* heavily doped InP (F-43m) with 3.12% substitution of In by Ti ([Ti] = 6.1×10²⁰ cm⁻³), periodic array of neutral dopants, at the undoped r2SCAN+rVV10 lattice, site symmetry -42m, no spin-orbit coupling: LAK on r2SCAN geometries (remark: not checked against measurements; another form is close in energy, and other methods may prefer it) ΔE_V on doping (host-core aligned) -0.083 eV, Bloch character retained by the valence band edge 92 %, Ti contribution to the valence band maximum 2.8 %, exchange splitting of the valence band maximum (minority minus majority spin) 0.009 eV, shift of the conduction band minimum on doping, referenced to the host atomic cores 0.057 eV, remaining spectral weight at the bottom of the conduction band 97 %
* InAlP2 (P-4m2) with Mg on 6.25% of the Al sites (6.8×10²⁰ cm⁻³), ordered alloy, periodic array of neutral dopants, at the undoped r2SCAN lattice, no spin-orbit coupling: r²SCAN (remark: not checked against measurements) ΔE_V on doping (host-core aligned) 0.044 eV, Bloch character retained by the valence band edge 98 %, Mg contribution to the valence band maximum 0.3 %, shift of the conduction band minimum on doping, referenced to the host atomic cores 0.051 eV, remaining spectral weight at the bottom of the conduction band 98 %, atom-projected weight of Mg at the conduction band edge E_C 0.3 %